Computed values

## AgBaPt [P-6m2]
DFT-r2SCAN results
intraband plasma frequency: 3.97 eV
r.m.s. Fermi speed: 7.16 ×10⁵ m/s
ρ0λ product: 22.4 ×10⁻¹⁶ Ω m²
minimum plasma energy ħω_p: 2.48 eV
highest plasma frequency ωp in any direction: 4.53 eV
figure of merit ρλ along the optimal transport axis: 16.8 ×10⁻¹⁶ Ω m²

## At2ClK3 [P-3m1]
r2SCAN+rVV10 results
conduction-band effective mass parallel to the ab plane: 0.33 m₀
effective mass of electrons along the crystallographic c axis: 0.31 m₀

## P2Se6Sn [R3]
r2SCAN+rVV10 results
elastic stiffness constant C15: 2.6 GPa

## Sm3GaC [Pm-3m]
DFT-r2SCAN results
ε″ (interband, 3 eV): 11
ε″ (interband, 5 eV): 6.4